DD-r2SCANH predicts that SbOF [R-3m] has a calculated bandgap energy of 5.51 eV.
r2SCAN predicts that MgCdZnSe3 [R3m] has a calculated bandgap energy of 1.66 eV.
PBEsol+U+D4 predicts that BaCaOS [P6_3mc] has a calculated bandgap energy of 3.30 eV.
BEEF-vdW gives HfZrN2O [I4mm] ([110] axis strained uniaxially by +1.5%) a calculated bandgap energy of 1.73 eV.
GAM predicts that Cs2KRbS2 [P-4m2] has a calculated bandgap energy of 1.63 eV.
MGGAC gives ZrCuSn [P63mc] (+0.5% biaxial strain in the (0001) plane) a calculated bandgap energy of 0.00 eV.
PBE0 predicts that Zn2SiO4 [I-42m] ([001] axis strained uniaxially by +0.5%) has a calculated bandgap energy of 5.31 eV. As measured, unstrained Zn2SiO4 (willemite, R-3) has a band gap of 5.4 eV.
HSE06 gives Fr2CuAgS4 [Amm2] a calculated bandgap energy of 1.68 eV.